Task: estimate the DFT-PBEsol result for body-centered cubic molybdenum.
Answer: cell parameter a 3.131 Å
In the lab, Mo (Im-3m) shows a = 3.14 Å (bcc, 298 K).

Q: What does DFT-PBE give for the Na$_\text{K}$ defect in KCaCO$_3$F in P$\bar{6}$m2, #187 (on 1 of 4 sublattice sites)?
A: The cell parameter a is 5.141 Å, the lattice parameter c is 4.434 Å, the average bond length at the dopant site (9 nearest neighbors) is 2.804 Å and the lattice volume change on a per-atom basis is -2.359 %.

Task: estimate the DFT-PBE result for Pb$_2$SnTiO$_6$ in Pm, #6.
Answer: cell parameter a 3.875 Å, unit-cell parameter b 7.747 Å and lattice parameter c 4.959 Å

Task: estimate the DFT-PBE result for the Ge$_\text{Al}$ defect in InAl$_3$As$_4$ in P$\bar{4}$3m, #215 (on 1 of 12 sublattice sites).
Answer: cell parameter a 5.859 Å, average bond length at the dopant site (4 nearest neighbors) 2.580 Å and lattice volume change on a per-atom basis 1.032 %

Task: estimate the DFT-PBEsol result for the Sb$_\text{Si}$ defect in LaRu$_3$Si$_2$ in P6/mmm, #191 (doped with 16.7% antimony).
Answer: cell parameter a 5.752 Å, lattice parameter c 3.526 Å, average bond length at the dopant site (6 nearest neighbors) 2.627 Å and lattice volume change on a per-atom basis 3.213 %

Q: What does PBE+D3(BJ) give for I substituting for Se (site 3 of 3) in In2Ga2Se3Te in P3m1 (1 in 12)?
A: The cell parameter a is 3.994 Å, the lattice parameter c is 16.53 Å, the average bond length at the dopant site (3 nearest neighbors) is 2.961 Å and the lattice volume change on a per-atom basis is 1.837 %.

Task: estimate the PBE+D3(BJ) result for the Sb$_\text{Te}$ defect in Sn$_2$S$_2$SeTe in P3m1, #156 (-0.75% biaxial strain in the (0001) plane (indexed on the ordered cell), 1 in 4).
Answer: cell parameter a 3.764 Å, lattice parameter c 12.55 Å, average bond length at the dopant site (3 nearest neighbors) 2.863 Å and lattice volume change on a per-atom basis 2.388 %

Task: estimate the DFT-PBEsol result for the S$_\text{I}$ defect in Cs$_2$PtIBr$_3$ in Amm2, #38 (on 1 of 4 sublattice sites).
Answer: cell parameter a 4.903 Å, unit-cell parameter b 11.16 Å, lattice parameter c 10.71 Å, average nearest-neighbor distance at the doped site 2.210 Å and lattice volume change on a per-atom basis -0.846 %